DFT results

[transition-state theory on r2SCAN+rVV10] β-Si₃N₄(0001) slab carrying 6.0 OH and 6.0 NH surface groups per nm², reaction O-H* + HfCp(NMe2)3 → O-Hf(C5H5)(NMe2)2* + HNMe2 (HfCp(NMe2)3 = (cyclopentadienyl)tris(dimethylamido)hafnium), in-plane cell area 1.50 nm², pressure of the gas 10 Pa (remark: this method missed its lab check on sticking probabilities; an upper limit; no saddle was found; the slab has a lower form): log10 of the net rate per site in s⁻¹, ignoring competing reactions (150 °C) = 4.1, log10 of the net rate per site in s⁻¹, ignoring competing reactions (250 °C) = 4.1, log10 of the net rate per site in s⁻¹, ignoring competing reactions (350 °C) = 4.0, log10 of the net rate per site in s⁻¹, ignoring competing reactions (450 °C) = 4.0
[optB88-vdW//r2SCAN+rVV10] clean copper (111) surface, reaction BuNH2 → C4H10N* + H* (by N-H scission; BuNH2 = butylamine), 0.88 nm² periodic slab model (remark: not checked against measurements): reaction energy (from the separated reactants to the adsorbed products, with the surface annealed) = -0.41 eV
[LAK] CsCl-type TiFe, structure optimized with r2SCAN: product ρλ of resistivity and mean free path (constant mean free path) = 24.9 ×10⁻¹⁶ Ω m²
[ωB97M-V/SMD//B3LYP-D4] reaction of In(OH)F(H₂O)–OIn(OH)₂(H₂O) (model compound for In₂O₃) with HF and the H₃O⁺ ion that cleaves the In–O linkage in water, microsolvated by 3 additional H2O, c(preassociated etchant) = 1 mol/L, entering ligand first adds to the metal center (remark: this method missed its lab check; the change with temperature is unreliable; the metal has fewer neighbors than in many solids, so may react far more easily than its film; the metal may hold too few waters; ωB97M-V's barriers on metals are below measured ones; forms with a further bridge, which can be much lower, were left out): Gibbs energy barrier at 80 °C (largest rise from the reactants or any minimum reached first) = 49.4 kJ/mol, log10 of the Eyring rate per bond in s⁻¹ (80 °C, 1 mol/L of preassociated etchant) = 5.6
[HSE] diamond cubic elemental silicon (space group Fd3̄m, no. 227), hydrogen at an interstitial site complexed with a substitutional carbon dopant, charge 0, spin 1/2, about C3v symmetry, nucleus: Si with 1 H at 2.14 Å and 3 Si at 2.31 Å, with the most spin (remark: the isotropic part lacks core polarization): principal ²⁹Si hyperfine value (smallest in size) = -57.0 MHz, principal ²⁹Si hyperfine value (middle in size) = -57.0 MHz, principal ²⁹Si hyperfine value (largest in size) = -244 MHz
[HISS] α-Al2O3 (space group R-3c), S on O's site, net spin 1 μB at charge +3 and 0 μB at charge +2, in a metastable form at charge +2 (remark: it has rearranged away from the named sites; one charge is never the lowest (negative U); such values missed their lab check): vertical emission energy if radiative (electron capture at charge +3) = 4.12 eV, vertical photoionization energy (electron release from charge +2) = 9.12 eV, vertical emission energy if radiative (hole capture at charge +2) = 0.32 eV, vertical photoionization energy (hole release from charge +3) = 5.32 eV
[scalar-relativistic r2SCAN] isolated neutral Ne–S atom pair, lowest-energy spin-unrestricted solution found: expectation value of S² (2.4 Å apart) = 2.01, expectation value of S² (2.6 Å apart) = 2.01, expectation value of S² (2.8 Å apart) = 2.01
[ωB97M-V/SMD//B3LYP-D4] the transition state in the aqueous cleavage of the Si-C bond of SiF3-CH3 (a cluster model of a low-k organosilicate) by acid hydrolysis with H3O⁺, no further explicit waters, etchant at 1 mol/L, direct path with no adduct; at this point: Si-O forms, Si-C breaks and H transfer: Si-C Wiberg bond order (bond to the leaving group) = 0.49, intrinsic atomic orbital charge on the central Si = 2.11 e, intrinsic atomic orbital charge on the leaving C = -0.93 e, Si-O Wiberg bond order (forming bond) = 0.21
[B3LYP-D4/C-PCM] the first transition state in the aqueous oxidation of the Ge-Si bond of GeH-Si at a corner of a ten-atom cage cut from silicon and capped with H, as on a (111) face, with Si elsewhere (a cluster model of SiGe) by HO2⁻, 3 further explicit waters, etchant at 1 mol/L, multistep oxidation; at this point: Si-O forms: Ge-Si distance (bond to the leaving group) = 2.415 Å, magnitude of the imaginary frequency = 45 cm-1
[PW6B95-D3(BJ)//ωB97X-D3(BJ)] gaseous Ni(SiHCl2)Cp (remark: a ground state's spin is unsure): energy of the triplet relative to the singlet = 7.8 kJ/mol
[rev-vdW-DF2] decomposition of adsorbed Al(Me-amd)(CH₃)₂ to surface-bound Al(Me-amd)(CH₃) and CH₃ fragments over Al/Ni-terminated NiAl(110), Me-amd: N,N'-dimethylacetamidinate (remark: this method puts whole depositions too far uphill): reaction energy (each species adsorbed separately) = 0.05 eV
[ωB97M-V//ωB97X-D3(BJ)] gas-phase dissociative ionization e⁻ + Mo(MeCp)(CO)2(NO) → Mo(MeCp)(CO)(NO) + CO⁺ + 2 e⁻ (remark: not checked against measurements): thermochemical threshold energy at 0 K = 16.24 eV
[r2SCAN+rVV10 with PBEsol's Born charges and ε∞] periodic (110) heterostructure of rutile-structured TiO₂ and SnO₂, layers alternately 2 and 2 cation planes thick, stress-free, space group P1̄, a ≤ b in the ideal rutile setting, mechanically clamped single-domain response at 0 K (remark: this method missed its lab check; undoped rutile TiO2 comes out much too soft): permittivity between fields of ±1 MV/cm (normal to the layers) = 22.6, polarization induced by 1 MV/cm (normal to the layers) = 1.91 μC/cm², energy density stored at 1 MV/cm (normal to the layers) = 0.95 J/cm³
[r²SCAN] P at the [12̄10](101̄1) STGB in hcp Ru (tilt axis [12̄10], boundary plane (101̄1)), substitutional at a Ru site 2.3 Å from the GB plane, one solute per 0.66 nm² (remark: this method missed its lab check): segregation energy from a substitutional site in bulk Ru (negative if bound) = -0.39 eV
[ωB97M-V/SMD//B3LYP-D4] aqueous Hf-O scission with H₃PO₄ as the etching species (Hf(OH)₂F-OHf(OH)₃ cluster for HfO₂), with 3 extra explicit water molecules and 1 M etchant, route where the new group first attaches to the metal (remark: this method missed its lab check; in ωB97M-V/SMD it lies below a neighboring minimum, so is no barrier from that side; includes the metal's uptake of water; the metal may hold too few waters; forms with a further bridge, which can be much lower, were left out): Gibbs energy of the second transition state relative to the separated reactants (H transfer, 25 °C) = -92.3 kJ/mol
[RPBE//rev-vdW-DF2] the reaction MoBr4* + Si* → MoBr3* + SiBr* on Si-terminated Mo3Si(110) (remark: the saddle has no imaginary mode on a rigid slab; the barrier may be too low, as DFT didn't follow the whole path): activation barrier from the separately adsorbed reactants = 0.42 eV